DFT results

Crystal; Space group; Case; Functional; Remark; Result
HgSb3; I4/mmm; -; r2SCAN; -; mean Fermi velocity 10.55 10⁵ m/s
CdHg5Te6; Pm, #6; -; revTPSS; doubtful: it includes the strain energy of another functional's geometry; formation energy -0.14 eV/atom
Li2MnN2; P-3m1, #164; +1.5% uniaxial strain parallel to [1-100]; PET-OMat-S (machine-learned potential); without LO-TO splitting; highest zone-center phonon 660 cm-1
Na2CoSnO4; C2/m, #12; -1% (001) biaxial strain; r2SCAN; -; "largest spin moment on one atom 2.559 μB; energy relative to the unstrained cell 1.687 meV/atom; mean in-plane stress, positive in tension -2.397 GPa"